{"formula": "initially bare TiN(100), with N replaced by 3 Cl at 2.8 per nm²", "case": "recoil ejection of TiCl4 from the surface, outward-normal kick to the whole TiCl4 group incl. shared ligands, 1 Ti-N and 4 Cl-Ti bonds to the surface, Ti 0.48 Å below the highest atom, 0.71 nm² cell, 0 K, one trajectory, 8.415 eV recoil", "xc": "r2SCAN molecular dynamics", "outward z-displacement of TiCl4 at time 19.22 fs [Å]": 0.530, "outward z-displacement of TiCl4 at time 41.68 fs [Å]": 1.04, "outward z-displacement of TiCl4 at time 66.94 fs [Å]": 1.51, "outward z-displacement of TiCl4 at time 100.62 fs [Å]": 2.01, "outward z-displacement of TiCl4 at time 139.92 fs [Å]": 2.51}